formula  symmetry  system  functional  density of states within about 0.2 eV of the Fermi energy [states/eV per atom]
Lu2CAt2  P-3m1  two-dimensional crystal, 1-layer-thick film  DFT (LDA)  0.120
CaFeC  P4/nmm  (101) surface, 12.6 Å film  DFT (r2SCAN)  0.576